First-principles data

We ran PBEsol on O4TaTi (Cmmm, no. 65) (+0.5% equibiaxial strain in (100)) and found that its first-shell Ti bond distance (max.) is 2.029 angstrom and its strain along the (100) plane normal is -0.177 %.
When GeSiTiZr (Pmmm, no. 47) (uniaxial strain ε = +2% along [001]) is calculated with r2SCAN, the first-shell Ti bond distance (max.) is 3.078 angstrom.
We ran PBEsol on O9Pb3Ti2Zr (Pm, no. 6) (uniaxial strain ε = +0.8% along [001]) and found that its first-shell Ti bond distance (max.) is 2.263 angstrom and its mean transverse normal strain is -0.198 %.
We ran PBE on Hf2N4NbTi (Pmn2_1, no. 31) and found that its first-shell Ti bond distance (max.) is 2.255 angstrom.
We ran r2SCAN on Ti2PtPdSi2 (Pmn21) (+2.4% uniaxial strain along [001]) and found that its first-shell Ti bond distance (max.) is 3.371 angstrom and its mean transverse normal strain is -0.697 %.
We ran PBEsol on TiO2(B) (C2/m) (+1.5% biaxial strain in the (001) plane) and found that its first-shell Ti bond distance (max.) is 2.137 angstrom and its strain along the (001) plane normal is -1.080 %.
We ran PBEsol on HfN2Ti (Pmmn, no. 59) (-1.5% equibiaxial strain in (001)) and found that its first-shell Ti bond distance (max.) is 2.196 angstrom and its strain along the (001) plane normal is 1.038 %.